DFT results

With HISS, we obtain for tetragonal AlBaMgSn2 (I-4m2) an average volume per atom of 28.1 A^3/atom.
Calculations on TiPdNiSn (F-43m) with r2SCAN yield a lowest zone-centre optic mode frequency (negative when imaginary) of 88.92 1/cm.
With SCAN, we obtain for MgLiCuZn (F-43m) (remark: doubtful: it includes the strain energy of another functional's geometry) a formation enthalpy of -0.10 eV per atom.
Calculations on LaScRu (P4/nmm) with PBEsol yield an electron-phonon resistivity at 300 K of 50.6 μΩ-cm.
With PBEsol, we obtain for ScGaO2Se (P4mm) (remark: doubtful) an average ε_∞ of 6.298 and a long-wavelength refractive index n_∞ averaged over polarisation directions of 2.510.
Calculations on tetragonal GaPt2Sc (I-4m2) with MACE-MPA-0 (machine-learned potential) yield an arithmetic mean of the Voigt and Reuss shear moduli of 27.73 GPa, a VRH Young's modulus of 78.66 GPa, an elastic modulus C11 of 190.3 GPa, an elastic modulus C12 of 178.0 GPa, an elastic modulus C13 of 121.1 GPa and an elastic modulus C33 of 221.8 GPa.
Calculations on cubic AuInSn (F-43m) with WC yield an average volume per atom of 24.4 A^3/atom.
With HSE06+D3, we obtain for InSe (Cm) a computed VBM–CBM gap of 1.23 eV. As measured, InSe (phase not stated) has a band gap of 1.2 eV (direct, bulk).
Calculations on tetragonal CoPd2Pt2 (I4mm) with SevenNet-l3i5 (machine-learned potential) yield a B_0 of 190 GPa.
Calculations on monoclinic MgS4W (P2/c) (-1.5% equibiaxial strain in (100)) with PET-MAD-S 1.6 (machine-learned potential) yield a lowest zone-centre optic mode frequency (negative when imaginary) of 52.43 1/cm.
Calculations on monoclinic K3Lu2Te6Y (C2/m) with r²SCAN-L yield a formation enthalpy of -1.55 eV per atom.
With HSE06, we obtain for tetragonal Ge6PbSi (I-4) (+1% equibiaxial strain in (001)) an E_strain of 1.845 meV atom⁻¹ and an average in-plane stress (tensile positive) of 1.189 GPa.
With optB88-vdW, we obtain for ZrReSe3Te (P3m1) (at 4 GPa) an average volume per atom of 23.0 A^3/atom.
With PET-OMat-S (machine-learned potential), we obtain for tetragonal Al2AsCuTe2 (I-4m2) an elastic modulus C44 of 36.56 GPa, a ν_VRH of 0.287, a polycrystalline longitudinal sound velocity of 4.467 km/s, a transverse sound velocity v_t of the polycrystalline aggregate of 2.443 km/s and a Debye temperature from elastic constants of 272.4 K.
Calculations on hexagonal CuRbTe (P-6m2) with PBEsol yield a B_0 of 32 GPa.
With PET-OMat-S (machine-learned potential), we obtain for rhombohedral AgFeNi2 (R-3m) a lowest zone-centre optic mode frequency (negative when imaginary) of 68.72 1/cm.
With HSE06, we obtain for orthorhombic B4V3Zr (Pmm2) (lattice fixed to that of ZrTa3B4) a computed VBM–CBM gap of 0.00 eV.
Calculations on TlSe-type GaInTe2 (I4/mcm) (at a pressure of 2 GPa) with r2SCAN yield a unit-cell parameter a of 8.293 Å, a lattice parameter c of 6.694 Å, a ρ_calc of 6.345 g/cm3, a ⟨d_NN⟩ of 2.816 Å, a shortest center-to-vertex distance in the In coordination polyhedron of 3.347 Å and a longest In–neighbour distance in the first coordination sphere of 3.492 Å.
With Tersoff (force field), we obtain for Si5Ge3 (P-43m) an average volume per atom of 21.0 A^3/atom.
With HISS+SOC, we obtain for orthorhombic MgSe2 (Pnnm) (lattice fixed to that of MgTe2) a computed VBM–CBM gap of 1.89 eV.
With mBJ, we obtain for Hg2MgZn3S4Se2 (Pm) a directionally averaged hole effective mass (harmonic mean) of 0.471 m_0.
Calculations on Pb2Sb2O7 (Imma) with MACE-MPA-0 (machine-learned potential) yield a formation enthalpy of -1.53 eV per atom.
With r2SCAN, we obtain for triclinic AsPRb2S4 (P1) a largest normal-mode wavenumber at the simulation cell's Brillouin-zone center of 549.4 1/cm and an enthalpy of mixing ΔH_mix from the Cc end members RbAsS2 and RbPS2 of -1.996 meV atom⁻¹.
With PBEsol+SOC, we obtain for TaFeIr2 (I-4m2) (remark: not the ground state) a net magnetization of 0.53 μB/atom.
With PET-OMat-S (machine-learned potential), we obtain for orthorhombic MnTaV (Imma) (remark: without LO-TO splitting) an ω_max(Γ) of 394 1/cm.
Calculations on trigonal Cl6MgScTl (P312) with vdW-DF2 yield an elastic modulus C33 of 17.27 GPa, an elastic modulus C44 of 9.64 GPa, a ν_VRH of 0.318, a polycrystalline longitudinal sound velocity of 3.250 km/s, a transverse sound velocity v_t of the polycrystalline aggregate of 1.680 km/s and a Debye temperature from elastic constants of 181.0 K.
With DD-RSH-CAM, we obtain for KY2NbO6 (C2/m) a computed smallest direct gap of 7.021 eV.
Calculations on rhombohedral F7Na3Ti (R3m) with G0W0+BSE yield a lowest direct exciton binding energy of 3.670 eV, an energy of the lowest optically active exciton of 5.619 eV and a real part of the complex refractive index at 589 nm with excitonic effects of 1.435.
Calculations on monoclinic Ga6InP4Sb3 (Cm) with r²SCAN+rVV10 yield an average volume per atom of 24.1 A^3/atom.
With HSE06, we obtain for BaCaNb2O6 (Fm-3m) (at 7.5 GPa) a computed VBM–CBM gap of 0.00 eV.
Calculations on tetragonal Fe7N2Ni (I4/mmm) with r2SCAN yield a net magnetization of 1.95 μB/atom.
With HSE06, we obtain for trigonal Al2C4Nb5Ti (P3m1) a density of states N(E) averaged over approximately E_F ± 0.4 eV of 0.250 states/eV per atom.